* GaAl(BO3)2 [R-3], gap: G0W0: the Bethe-Salpeter equation (on r2SCAN's bands, from G0W0's gap) computed photon energy of the first bright exciton (counted from G0W0's gap) 7.56 eV
* Li2PdSn2 [I41/amd]: r2SCAN meta-GGA redness a* less yellowness b* 2
* Ru2VTa [Fm-3m, cubic]: r2SCAN meta-GGA net magnetic moment 0.00 μB/atom
* In2LuLa5 [Pmmm, orthorhombic]: r2SCAN meta-GGA net magnetic moment 0.00 μB/atom
* Ba2Pd [R-3m]: PBEsol with the coupling to phonons Sommerfeld coefficient γ 3.07 mJ/(mol K²)
* SnRh2Mg [Fm-3m, cubic]: r2SCAN meta-GGA volume 15.5 Å³/atom
* Ru4Fe3Ge [Im-3m, cubic]: DFT (PBE) density 10.15 g/cm³, energy above competing phases 55 meV/atom, cohesive energy 5.70 eV/atom, states at Fermi level 0.92 per eV per atom
* SnTiO4 [P21212, orthorhombic]: r2SCAN meta-GGA density 5.78 g/cm³, cohesive energy 5.77 eV/atom
* La2AsI2 [P-3m1]: anisotropic Eliashberg theory in PBEsol superconducting temperature by anisotropic Eliashberg theory 0.0 K
* HgBiSbS4 [Cm, monoclinic]: r2SCAN+rVV10 (remark: without LO-TO splitting) highest zone-center phonon frequency 347 cm-1
* Ag2TmAsS4 [P2, monoclinic]: r2SCAN+rVV10 depth of the polar well 23.9 meV per atom, barrier to reversing the polarisation 23.9 meV per atom
* PdSiSe [P213]: r2SCAN+rVV10 formation energy -0.43 eV/atom
* Au2BaP4 [Fddd, orthorhombic]: r2SCAN+rVV10 lowest optical vibration at Γ 23 cm⁻¹, highest vibration at Γ, with the longitudinal shift 456 cm⁻¹
* wurtzite LiCl: r2SCAN meta-GGA computed band gap 6.68 eV; vs lab value: LiCl (NaCl structure, Fm-3m): band gap 9.3 eV
* La2SiCl2 [C2/m, monoclinic]: r2SCAN+rVV10, from the Fermi surface mean plasma frequency 2.03 eV
* Bi2SrO6 [P-31m, trigonal]: the Wannier-Mott model (on r2SCAN's masses and permittivity) radius of the exciton by the Wannier-Mott model 5.7 Å, binding energy of the exciton by the Wannier-Mott model 0.300 eV